Within DFT (PBEsol), Na2Li2SrP2 (No. 166) is found to have an elastic stiffness constant C33 of 58.08 GPa, an elastic stiffness constant C44 of 27.50 GPa, a Hill-averaged Poisson ratio of 0.185, an aggregate compressional wave velocity VP of 5.613 km/s, a S-wave velocity of the polycrystalline material of 3.489 km/s and a Debye temperature ΘD from the average sound velocity of 418.8 K.
Within DFT (r2SCAN), Ca2Y4SO7 (R3m) (on the lattice of Ca2In4SO7) is found to have a mean nearest-neighbour distance of 2.230 Å and an average Y-site bond length (first coordination sphere) of 2.232 Å.
Within DFT (PBEsol), Cu4ZnAl (No. 12) (-0.75% biaxial strain parallel to (100)) is found to have an electronic DOS in a window of about ±0.2 eV centered on the Fermi energy of 0.272 states/eV per atom, an energy difference ΔE with respect to the unstrained lattice of 1.018 meV atom⁻¹ and a mean in-plane stress (negative in compression) of -1.643 GPa.
Within DFT (PBEsol), RbBe2F5 (No. 5) ([001], [010] shear strain component = +4.5%) is found to have a total (electronic + ionic) dielectric constant of 5.2.